Computed values

Calculations on a C vacancy near the interface of SiO2 on the polar faces of 4H-SiC (3.1 Å into the 4H-SiC from interface 2, the C face, (000-1), of 4H-SiC against SiO2, at a site bonded to 4 Si) with HISS (remark: one site in one model; the same calculation in HSE06 missed its lab check) yield a transition level above valence band of 4H-SiC (+2/+1) of 1.62 eV and a transition level above valence band of 4H-SiC (-1/-2) of 3.25 eV.